Rh_6 on monolayer h-BN, no reaction with the surface by PBEsol (remark: the same calculation in r2SCAN+rVV10 missed its lab check) => energy of the heaped or upright form less the flat-lying form -2.47 eV
cluster of 3 Pt atoms on the bare GaN(101̄0) surface, no reaction with the surface by PBEsol (remark: the same calculation in r2SCAN+rVV10 missed its lab check) => energy of the heaped or upright form less the flat-lying form 0.69 eV
Mg3 cluster adsorbed on clean alpha-Al₂O₃(0001), no reaction with the surface by PBEsol (remark: the same calculation in r2SCAN+rVV10 missed its lab check) => energy of the heaped or upright form less the flat-lying form 0.95 eV
5-atom aluminum nucleus on clean TiN(111) (Ti-terminated), no reaction with the surface by RPBE (remark: the same calculation in r2SCAN+rVV10 missed its lab check; a larger cell may hold a lower, longer shape; the slab's magnetism may be an artefact) => energy of the heaped or upright form less the flat-lying form 1.17 eV
a 2-atom Cu cluster on α-cristobalite SiO2(101) with 4.9 Cl per nm², unreacted with the surface by PBEsol (remark: the same calculation in r2SCAN+rVV10 missed its lab check) => energy of the heaped or upright form less the flat-lying form 0.37 eV
Ir ad-cluster of 4 atoms on Cu(111), no reaction with the surface by r2SCAN+rVV10 (remark: this method missed its lab check; a larger cell may hold a lower, longer shape) => energy of the heaped or upright form less the flat-lying form 1.86 eV
5-atom Cu cluster on hydroxylated monoclinic HfO2(-111), with 2.3 terminal OH and 2.3 bridging OH per nm², no reaction with the surface by PBEsol (remark: the same calculation in r2SCAN+rVV10 missed its lab check; the flat form isn't level) => energy of the heaped or upright form less the flat-lying form 0.28 eV
a 5-atom Ru cluster on bare β-Mo2N(001), unreacted with the surface by RPBE (remark: the same calculation in r2SCAN+rVV10 missed its lab check) => energy of the heaped or upright form less the flat-lying form -0.07 eV
6-atom Pt nanocluster on Ru(0001) with O occupying 25% of the hcp hollows in a (2×2) superstructure, no reaction with the surface by RPBE (remark: the same calculation in r2SCAN+rVV10 missed its lab check; a larger cell may hold a lower, longer shape; rests on an intact structure that is metastable against reacting with the surface) => energy of the heaped or upright form less the flat-lying form 0.13 eV
cluster of 2 Ni atoms on the bare MgO(100) surface, no reaction with the surface by r2SCAN+rVV10 (remark: this method missed its lab check) => energy of the heaped or upright form less the flat-lying form 0.50 eV
platinum cluster (n = 4) on a monolayer WSe₂ support, no reaction with the surface by r2SCAN+rVV10 (remark: this method missed its lab check) => energy of the heaped or upright form less the flat-lying form -1.59 eV
a 2-atom Fe cluster on monolayer MoS2, unreacted with the surface by HSE06+D3(BJ)//r2SCAN+rVV10 (remark: the same calculation in r2SCAN+rVV10 missed its lab check; rests on an intact structure that is metastable against reacting with the surface) => energy of the heaped or upright form less the flat-lying form 0.21 eV